Calculated properties

O-site N dopant in amorphous InGaZnO (In/Ga/Zn = 5/1/3), at an O site originally bonded to Zn at 1.90 Å, Zn at 2.10 Å, In at 2.11 Å, In at 2.15 Å, Fermi level at the conduction band minimum, against ½N2 and ½O2
functional: DD-PBE0
remark: a learned potential made the glass; not checked against measurements, and a related check on crystals missed; a single hole may be bound too weakly; one site in one model
E^f (q = 0): 4.74 eV

N2 interstitial in amorphous InGaZnO4 with a low mass density of 5.24 g cm⁻³, at a site beside a void where it rests at charge 0 as an N2 molecule, with N bonded to no metal, and N bonded to Zn at 2.41 Å, Fermi level at the conduction band minimum, against N2 gas
functional: r2SCAN
remark: a learned potential made the glass; not checked against measurements; without dispersion; one site in one model
E^f (q = 0): -0.19 eV

adsorbed COOH on Al/Ni-terminated NiAl(110)
functional: r2SCAN+rVV10//rev-vdW-DF2
remark: the same calculation in rev-vdW-DF2 missed its lab check
formation energy E_f with respect to gaseous H2O, CH4 and H2: 1.45 eV

CH3CH2O* on Ru(0001) at an EtCp precoverage of 1.9 nm⁻², 1.59 nm² cell
functional: rev-vdW-DF2
remark: this method missed its lab check on clean surfaces
formation energy E_f with respect to gaseous CH4, H2O and H2: 0.87 eV